Computed values

formula & case & theory & result \\
\hline
eighth transition state in the aqueous oxidation of the Si-Sn bond of SiF3-SnH3 (a cluster model of SiGeSn) by HO2⁻ & 3 further explicit waters, etchant at 1 mol/L, multistep oxidation; at this point: Sn-O forms, Si-Sn breaks and O-O breaks & B3LYP-D4/C-PCM & length of the Si–Sn bond to the leaving group 2.745 Å; modulus of the imaginary frequency ωi 446 cm⁻¹ \\
second transition state for Si–Sn bond breaking in SiGeSn etching by liquid water (cluster model SiH2(OH)-SnH3) & 3 further explicit waters, in pure water, direct path with no adduct; at this point: H transfer & B3LYP-D4/C-PCM & length of the Si–Sn bond to the leaving group 4.541 Å; modulus of the imaginary frequency ωi 1309 cm⁻¹ \\
third intermediate in the aqueous oxidation of the Si-Sn bond of SiF3-SnH3 (a cluster model of SiGeSn) by HO2⁻ & 3 further explicit waters, etchant at 1 mol/L, multistep oxidation; at this point: with the bond broken and a new group on the center & B3LYP-D4/C-PCM & length of the Si–Sn bond to the leaving group 4.765 Å \\
second intermediate in the aqueous cleavage of the Si-Sn bond of Si(OH)3-SnH3 (a cluster model of SiGeSn) by water & 3 further explicit waters, in pure water, associative path; at this point: with the bond broken and a new group on the center & B3LYP-D4/C-PCM & length of the Si–Sn bond to the leaving group 4.247 Å \\
third transition state in the aqueous cleavage of the Si-Sn bond of Si(OH)3-SnH3 (a cluster model of SiGeSn) by water & 3 further explicit waters, in pure water, associative path; at this point: Si-O forms & B3LYP-D4/C-PCM & length of the Si–Sn bond to the leaving group 4.731 Å; modulus of the imaginary frequency ωi 126 cm⁻¹; silicon–oxygen separation along the forming bond 2.212 Å; angle between the incoming and leaving groups at the reaction center 46 degrees \\
second intermediate in the aqueous oxidation of the Si-Sn bond of SiH2(OH)-SnH3 (a cluster model of SiGeSn) by HO2⁻ & 3 further explicit waters, etchant at 1 mol/L, multistep oxidation; at this point: with the bond broken and a new group on the center & B3LYP-D4/C-PCM & length of the Si–Sn bond to the leaving group 4.812 Å \\
the first intermediate in the aqueous cleavage of the Si-Sn bond of SiF3-SnH3 (a cluster model of SiGeSn) by OH⁻ & 3 further explicit waters, etchant at 1 mol/L, associative path; at this point: adduct & B3LYP-D4/C-PCM & length of the Si–Sn bond to the leaving group 2.590 Å; d(Si–O) of the new bond 1.671 Å; bond angle between the newly attached and departing groups 122 degrees \\
second intermediate species formed as HF splits the silicon–tin bond of Si(OH)3-SnH3 (a cluster mimicking SiGeSn) in aqueous solution & 3 further explicit waters, etchant at 1 mol/L, associative path; at this point: with the bond broken and a new group on the center & B3LYP-D4/C-PCM & length of the Si–Sn bond to the leaving group 4.498 Å; d(Si–F) of the new bond 1.607 Å; bond angle between the newly attached and departing groups 124 degrees \\